At the SevenNet-0 (machine-learned potential) level, BaReF6 (No. 166) shows a stiffness matrix element C44 of 12.80 GPa, a Poisson's ratio from the Hill-averaged bulk and shear moduli of 0.393, a polycrystalline longitudinal sound velocity of 3.278 km/s, a polycrystalline transverse sound velocity of 1.374 km/s and a Debye temperature derived from elastic moduli of 185.6 K.

According to PET-OMat-S (machine-learned potential), MnNi10 (No. 12) has a G_VRH of 89.61 GPa, a Hill-averaged Young's modulus of 230.5 GPa, a Poisson's ratio from the Hill-averaged bulk and shear moduli of 0.286, a polycrystalline longitudinal sound velocity of 5.814 km/s, a polycrystalline transverse sound velocity of 3.181 km/s and a Debye temperature derived from elastic moduli of 475.7 K.

According to HISS, ZnCoC4N4Se4 (I-4) has a magnetic moment of 0.21 μB per atom.

According to HSE06 hybrid DFT, CsNa2BiSe4 (I-42m) (remark: doubtful) has a harmonic mean of the directional hole effective masses of 4.628 m_e.

At the GW (G0W0@PBEsol) level, MgCd4Te5 (No. 160) shows a theoretical bandgap energy of 1.58 eV.

At the GGA-PBEsol level, Ti2MoCu (Fm-3m) shows a formation energy per atom of -0.12 eV atom⁻¹.

At the r2SCAN meta-GGA level, LiIn2S3I (No. 8) shows an electron effective mass of 0.29 m_e.

At the r2SCAN meta-GGA level, zincblende beryllium sulphide (No. 216) (+0.75% biaxial strain in the (111) plane) shows an electron effective mass of 0.37 m_e.